{"formula": "Y2AgTe", "sg": "Cmcm", "xc": "r2SCAN+rVV10", "ħω_p [eV]": 2.74, "r.m.s. Fermi speed [×10⁵ m/s]": 3.77, "λ × ρ0 [×10⁻¹⁶ Ω m²]": 25.8, "minimum plasma frequency [eV]": 1.63, "maximum Drude plasma frequency [eV]": 3.51, "figure of merit ρλ along the optimal transport axis [×10⁻¹⁶ Ω m²]": 16.2}
{"formula": "rhombohedral BaRhZn2", "sg": "R3m", "xc": "r²SCAN", "ħω_p [eV]": 3.60, "r.m.s. Fermi speed [×10⁵ m/s]": 5.04, "λ × ρ0 [×10⁻¹⁶ Ω m²]": 21.4, "minimum plasma frequency [eV]": 2.19, "maximum Drude plasma frequency [eV]": 4.13, "figure of merit ρλ along the optimal transport axis [×10⁻¹⁶ Ω m²]": 17.5}
{"formula": "tetragonal TiVAl6", "sg": "P4/mmm", "xc": "r²SCAN", "ħω_p [eV]": 4.49, "r.m.s. Fermi speed [×10⁵ m/s]": 5.27, "λ × ρ0 [×10⁻¹⁶ Ω m²]": 15.0, "minimum plasma frequency [eV]": 4.37, "maximum Drude plasma frequency [eV]": 4.71, "figure of merit ρλ along the optimal transport axis [×10⁻¹⁶ Ω m²]": 14.0}
{"formula": "orthorhombic ZrNi6Zn6", "sg": "Immm", "xc": "r²SCAN", "ħω_p [eV]": 3.79, "r.m.s. Fermi speed [×10⁵ m/s]": 3.85, "λ × ρ0 [×10⁻¹⁶ Ω m²]": 14.4, "minimum plasma frequency [eV]": 2.68, "maximum Drude plasma frequency [eV]": 5.08, "figure of merit ρλ along the optimal transport axis [×10⁻¹⁶ Ω m²]": 8.54}